According to PET-MAD scaled to r²SCAN, in a cluster expansion on structures that the potential relaxed and DFT didn't, TcGaSi in I4/mmm (pair: Ga Si) has an antisite concentration at 1000 K from a DFT-scaled cluster expansion of a machine-learned potential of 0.2 % and an ordering energy from an MLIP-based cluster expansion, scaled to DFT of 129 meV atom⁻¹.
According to PET-OMATPES, in a cluster expansion on structures that the potential relaxed and DFT didn't, Al4Ni15V in P4/m (pair: Al V) (remark: not scaled to DFT) has an antisite concentration at 1000 K from a DFT-scaled cluster expansion of a machine-learned potential of 80 % and an ordering energy from an MLIP-based cluster expansion, scaled to DFT of 4 meV atom⁻¹.
At the PET-MAD, in a cluster expansion on structures that the potential relaxed and DFT didn't level, CdHgTe2 in P-4m2 (pair: Cd Hg) (remark: not scaled to DFT) shows an antisite concentration at 1000 K from a DFT-scaled cluster expansion of a machine-learned potential of 50 % and an ordering energy from an MLIP-based cluster expansion, scaled to DFT of 0.0 meV atom⁻¹.